Simulation summary

Formula, Space group, Case, Theory, Result
B1 Ga5 In1 P7, "R3m, rhombohedral", constrained to the InGa5BAs7 lattice, GW (G0W0@HSE06), theoretical smallest direct gap 0.878 eV
Pb2SnHf3O9, Cmmm, on the lattice of Pb2SnTi3O9, DFT-HSE06, theoretical smallest direct gap 3.006 eV; median energy of the optical transitions 7.566 eV